First-principles data

Crystal, Symmetry, System, Method, Remark, Result
rhombohedral V₂Ta₃Nb₂C₇, No. 160, "substitutional oxygen on the carbon site (site 3 of 7), 4.76% O", rev-vdW-DF2, -, density of states within about 0.4 eV of the Fermi level 0.385 states/eV per atom
tetragonal AgAl₂Te₄, No. 111, "neutral silver vacancy, 28-atom cell", HSE03, -, density of states within about 0.4 eV of the Fermi level 0.193 states/eV per atom
orthorhombic LaIrIn₄, No. 51, "neutral iridium vacancy, 24-atom cell", PBEsol, "doubtful: the average over energy may be far from the value at the Fermi level itself, and can even change the other way", density of states within about 0.4 eV of the Fermi level 0.439 states/eV per atom
fluorite-type PtSn₂, No. 225, -, r2SCAN-L, -, density of states within about 0.4 eV of the Fermi level 0.352 states/eV per atom
monoclinic In₃B₂P₂As₃, No. 8, "substitutional silicon on the arsenic site (next to 1 B), 1 in 9", HSE06, -, density of states within about 0.4 eV of the Fermi level 0.061 states/eV per atom
trigonal RuRh₂Ga₃, No. 164, "neutral ruthenium vacancy, 36-atom cell", r2SCAN+D3(BJ), -, density of states within about 0.4 eV of the Fermi level 0.265 states/eV per atom
rhombohedral Y₃TiO₆, No. 146, -, PBEsol, -, density of states within about 0.4 eV of the Fermi level 0.397 states/eV per atom; spin polarisation near the Fermi level 80.55 %; shear modulus (Hill average) 43.84 GPa; Young's modulus (Hill average) 120.2 GPa; highest zone-centre vibration of the computed cell 588.7 cm⁻¹; largest spin moment on one atom 0.621 μB
tetragonal Sr₂RuGaN, No. 123, "neutral nitrogen antisite on the gallium site, 30-atom cell", PBEsol, -, density of states within about 0.4 eV of the Fermi level 0.520 states/eV per atom